{"formula": "near-interface V_Ga, fully strained (pseudomorphic) Al0.5Ga0.5N on GaN(0001)", "case": "GaN (000-1) N-face against Al0.5Ga0.5N, interface 2, 6.0 Å into Al0.5Ga0.5N, site bonded to 4 N", "xc": "HSE06", "remark": "one site in one model; a metastable level; the defect moves or rebonds away from this site; this method missed its lab check; includes rebonding", "trap energy ET − Ev in GaN band-edge reference, vertical transition +3 → +2 [eV]": 1.93, "reorganization energy in the final charge state, q = +3 → +2 [eV]": 1.10, "trap energy ET − Ev in GaN band-edge reference, vertical transition +2 → +3 [eV]": -0.40, "reorganization energy in the final charge state, q = +2 → +3 [eV]": 1.23, "mass-weighted atomic displacement on charge capture or emission, ΔQ (+3/+2) [amu^½ Å]": 13.3}
{"formula": "InP", "sg": "P63mc", "case": "slip by 1/3[-12-10] on (10-10), between atomic planes 2.41 Å apart", "xc": "PBEsol on r2SCAN geometries", "remark": "not checked against measurements", "γ_usf with in-plane atomic positions held fixed and relaxation along the plane normal [mJ/m²]": 913}
{"formula": "orthorhombic yttrium(III) fluoride", "sg": "Pnma", "case": "Sn_Y", "xc": "r2SCAN with HSE06 band edges", "remark": "the host's gap may be too narrow; this method missed its lab check", "transition level ε(−/+) measured from the VBM [eV]": 4.97, "transition level ε(−/+) measured down from the CBM [eV]": 5.29}
{"formula": "hole-induced peroxide defect (self-trapped holes, net charge +2) in amorphous In-Ga-Zn oxide of atomic ratio In:Ga:Zn = 1:4:1", "case": "on atoms within a few Å of an O site at the top of the valence band, originally bonded to Ga at 1.84 Å, Zn at 2.04 Å, Ga at 2.18 Å, In at 2.27 Å", "xc": "r²SCAN", "remark": "a learned potential made the glass; not checked against measurements, and a related check on crystals missed; a single hole may be bound too weakly; one site in one model; includes a lasting rearrangement of the glass", "effective electron–electron correlation energy U [eV]": 0.16}
{"formula": "Ga2O3 in the amorphous phase", "case": "O atom (bonded to 3 Ga; 3.80 Å from the defect) at an O vacancy (charge 0; the missing O was bonded to 3 Ga; nearest metals Ga at 1.5 Å, Ga at 1.6 Å, Ga at 2.2 Å, Ga at 3.4 Å and Ga at 3.5 Å)", "xc": "r²SCAN", "remark": "not checked against measurements; a learned potential made the glass; with the core hole its sign may differ", "initial-state O 1s core-level binding energy shift relative to the O average in the defect-free film [eV]": -0.07, "ΔEB(O 1s, initial state) with respect to the same site in the defect-free cell [eV]": -0.02}
{"formula": "Si", "sg": "Fd-3m", "case": "recoiling Si atom, bonded to 4 Si, 144-atom cell at 0 K, kicked about 3° off [221], 19° from pointing at a bonded neighbour, on a line that passes 0.8 Å from the Si atom 2.2 Å ahead", "xc": "r2SCAN molecular dynamics", "max. KE of any other atom (E_PKA = 17.2 eV) [eV]": 9.1}
{"formula": "the gas-phase reaction WF5(OSiMe3) → WF5 + OSiMe3", "xc": "PBE0-D3(BJ)", "W-O bond length to the leaving ligand in the reactant [Å]": 1.807, "Wiberg-Mayer bond order to the leaving group (total)": 1.14, "relaxed force constant of the breaking bond [N/m]": 581, "Bader charge of the leaving ligand in the reactant [e]": -0.38, "vertical electronic dissociation energy (unrelaxed fragments) [kJ/mol]": 572}
{"formula": "unmodified gold (111)", "case": "ordered monolayer of the thiol C8H18S (R-SH → RS* + ½ H2, R = octyl), areal density 4.58 nm⁻², 1-molecule supercell", "xc": "rev-vdW-DF2", "remark": "this kind of calculation missed its lab check; without the metal adatoms that real thiolates bind; such tilts were far too large; without the herringbone reconstruction", "polar angle of the tail axis measured from the substrate normal [degrees]": 37}
{"formula": "ZnO (P63mc) with Ti on 2.78% of the Zn sites (1.2×10²¹ cm⁻³)", "case": "periodic array of neutral dopants, at the undoped r2SCAN lattice, no spin-orbit coupling", "xc": "LAK on r2SCAN geometries", "remark": "not checked against measurements", "mean energy of the lowest Ti d level in the conduction band (above the valence band edge) [eV]": 3.11, "bottom of the lowest Ti d level in the conduction band (above the valence band edge) [eV]": 3.04, "top of the lowest Ti d level in the conduction band (above the valence band edge) [eV]": 3.13, "filling of the lowest Ti d level in the conduction band [%]": 1, "share on Ti of the lowest Ti d level in the conduction band [%]": 74}
{"formula": "fluorinated alpha-Al2O3(0001), 10.2 F/nm²", "case": "ligand transfer F* + SiCl4 → Cl* + SiFCl3, which hands Cl to a top Al atom (originally bonded to 2 O and 2 F), lateral cell area of 1.37 nm²", "xc": "rev-vdW-DF2//r2SCAN+rVV10", "remark": "r2SCAN+rVV10 missed its lab check on barriers; the starting site has a lower form", "activation barrier relative to the adsorbed state [eV]": 0.47, "ΔETS (relative to the separated reactants) [eV]": 0.23, "transition-state energy relative to the adsorbed products [eV]": 0.88, "maximum energy climb along the path through desorption, from any state to a later one [eV]": 0.47}
{"formula": "surface reaction Al(CH3CH(CH2)CH3)Cl2(ads) → AlCl2(ads) + CH3CH(CH2)CH3(ads) on NiAl(110), Al/Ni-terminated", "xc": "harmonic transition-state theory on rev-vdW-DF2", "remark": "this method missed its lab check on barriers", "log₁₀ of the forward rate constant kf (s⁻¹) at 200 °C": 5.1, "log₁₀ of the forward rate constant kf (s⁻¹) at 300 °C": 6.5, "log₁₀ of the forward rate constant kf (s⁻¹) at 400 °C": 7.4, "log₁₀(k_−1/s⁻¹), reverse step, per site with θ = 1 for each reacting adsorbate, T = 300 °C": 10.5, "log₁₀ of the surface reaction probability per collision from the gas phase at 300 °C": 0.0}
{"formula": "gas-phase dissociative ionization e⁻ + AlMe2(NMe3) → AlMe(NMe3) + CH3⁺ + 2 e⁻", "xc": "ωB97M-V//ωB97X-D3(BJ)", "remark": "not checked against measurements", "thermodynamic threshold (T = 0 K) [eV]": 11.94}
{"formula": "Zr adatom on Al-terminated L12 Al3Zr(110)", "case": "ideal surface with the energetically preferred termination", "xc": "PBEsol", "remark": "the same calculation in r2SCAN missed its lab check on pure metals' adatoms", "activation energy for migration along [001] [eV]": 1.14, "sum of formation and migration energies for diffusion along [001], stoichiometric composition at 300 °C [eV]": 2.21, "migration barrier across [001] [eV]": 1.35, "activation energy for diffusion perpendicular to [001] (formation + migration), stoichiometric crystal at 300 °C [eV]": 2.42}
{"formula": "gas-phase dissociative electron attachment e⁻ + RhCp(CO) → Rh(CO)⁻ + Cp", "xc": "CCSD(T)//ωB97X-D3(BJ)", "remark": "not checked against measurements; some of this molecule's thresholds have a large triples correction; a ground state's spin is unsure", "thermodynamic threshold (T = 0 K) [eV]": 1.76}
{"formula": "the aqueous oxidation of the In-P bond of In(OH)2(H2O)-PH2 (a cluster model of InP) by H2O2 with H3O⁺", "case": "3 further explicit waters, etchant at 1 mol/L, its parts already together, multistep oxidation", "xc": "LC-ωPBE-D3(BJ)/SMD//B3LYP-D4", "remark": "this method missed its lab check; the metal has fewer neighbors than in many solids, so may react far more easily than its film; the metal may hold too few waters; ωB97M-V's barriers on metals are below measured ones", "Gibbs free energy of activation ΔG‡ at 25 °C for the greatest climb from the reactants or any previously reached minimum (whether or not on the path) [kJ/mol]": 128.5, "log₁₀(k_TST/s⁻¹) per bond (25 °C, [preassociated etchant] = 1 M)": -9.7}
{"formula": "amorphous InGaZnO4 quenched at 270 K/ps", "case": "In atom (neighbours O at 2.07, 2.15, 2.15, 2.20, 2.23 and 2.31 Å; nearest metal Ga at 2.99 Å; 4.33 Å from the defect) at interstitial H (charge 0; as H on metal; nearest metals Zn at 1.7 Å, Zn at 1.9 Å, In at 2.7 Å, Ga at 2.9 Å and Ga at 3.1 Å)", "xc": "LAK on r2SCAN geometries", "remark": "a learned potential made the glass; the structure isn't a minimum in HSE06; the isotropic part lacks core polarization; this form is never the stable one in HSE06", "isotropic hyperfine interaction with the indium-115 nucleus [MHz]": -21.0, "weakest principal hyperfine coupling to the indium-115 nucleus [MHz]": -17.8, "middle eigenvalue of the In-115 hyperfine matrix (ordered by magnitude) [MHz]": -22.3, "¹¹⁵In hyperfine coupling tensor principal component (largest in magnitude) [MHz]": -23.0}
{"formula": "wurtzite ZnO with Be on 8.33% of the cation sites", "case": "(0001) film at +2% biaxial strain, one quasi-random Zn44Be4O48 cell, single domain", "xc": "LDA", "remark": "not checked against measurements", "elastic stiffness C11 [GPa]": 222, "elastic stiffness C12 [GPa]": 125, "elastic stiffness C13 [GPa]": 114, "elastic stiffness C33 [GPa]": 210, "elastic stiffness C44 [GPa]": 46}
{"formula": "monoclinic hafnium zirconate (HfZrO4)", "sg": "Pc", "case": "Pt_Hf, net spin moment: 0 μB for charge -2, 1 μB for charge -3, metastable defect configuration for charge -3", "xc": "r²SCAN", "remark": "one charge is never the lowest (negative U); such barriers missed their lab check, and real ones can be far lower", "classical electron capture barrier at charge -2 from the configuration coordinate diagram [eV]": 0.10}
{"formula": "Σ41 (540)[001] symmetric tilt grain boundary in CsCl-type IrAl", "xc": "PBEsol + Landauer transport", "remark": "the same calculation in r2SCAN missed its lab check on pure metals' clean boundaries; a lower structure may exist; the boundary changed form in its last relaxation; may not be converged", "specific resistance [fΩ m²]": 4.07, "mean electron reflectance [%]": 57.0, "areal Landauer conductance [×10¹⁵ S/m²]": 0.1399}
{"formula": "CoI2(ads) → CoI(ads) + I(ads) on CoAl(110) with mixed Al/Co termination", "xc": "rev-vdW-DF2", "remark": "this method missed its lab check", "ETS − EIS, with the adsorbed reactant as initial state [eV]": 0.41}
{"formula": "amorphous In-Ga oxide (In:Ga = 2:1)", "case": "In atom (with a share of the trapped electrons; neighbours O at 2.08, 2.12 and 2.22 Å; nearest metal In at 2.79 Å; 1.71 Å from the defect) at an O vacancy (charge 0; the missing O was bonded to 3 In and 1 Ga; nearest metals In at 1.7 Å, In at 2.0 Å, Ga at 2.2 Å, In at 2.7 Å and Ga at 3.3 Å)", "xc": "HSE06 on r2SCAN geometries", "remark": "such values missed their lab check, which had only other elements; a learned potential made the glass; includes a lasting rearrangement of the glass; the sign means little, as η is near 1", "¹¹⁵In nuclear quadrupole coupling constant (C_Q) [MHz]": 313, "quadrupolar asymmetry": 0.87}
{"formula": "2H-MoSe2 (P63/mmc) with As on 6.25% of the Se sites (2.0×10²¹ cm⁻³)", "case": "bulk layered crystal, periodic array of neutral dopants, at the undoped r2SCAN+rVV10 lattice, no spin-orbit coupling", "xc": "HSE06 on r2SCAN+rVV10 geometries", "remark": "not checked against measurements", "folding-corrected band slope dE/dk at the Fermi surface relative to the undoped band's": 1, "Bloch spectral weight of the unfolded band at the Fermi level EF [%]": 83, "relative As weight in the band's Fermi-surface states [%]": 3.1, "replaced-atom character of the undoped band at the Fermi surface [%]": 1.7}
{"formula": "heavily indium-doped ZnO (P63mc, 6.25% of the zinc replaced, 2.6×10²¹ dopant atoms/cm³)", "case": "periodic dopants in the neutral charge state, lattice vectors of the r2SCAN-relaxed undoped host, spin-orbit effects omitted", "xc": "TASK on r2SCAN geometries", "remark": "not checked against measurements", "folding-corrected band slope dE/dk at the Fermi surface relative to the undoped band's": 0.96, "Bloch spectral weight of the unfolded band at the Fermi level EF [%]": 85, "relative In weight in the band's Fermi-surface states [%]": 15, "replaced-atom character of the undoped band at the Fermi surface [%]": 2.7}
{"formula": "H2O on the (111) surface of rhodium precovered with 9.9 CO species per nm²", "case": "simulation cell of 1.01 nm² in the surface plane", "xc": "rev-vdW-DF2", "Bader charge on the adsorbate (net) [e]": 0.12, "change in surface work function after adsorption [eV]": -0.32, "highest-frequency harmonic mode of the adsorbate [1/cm]": 3557}